Computed values

## monoclinic Ba2IrRh3Ga10 [Cm]
r²SCAN+SOC results
remark: doubtful: it includes the strain energy of another functional's geometry
BaIr2Ga5–BaRh2Ga5 mixing energy (Immm endmembers as reference): -0.310 meV/atom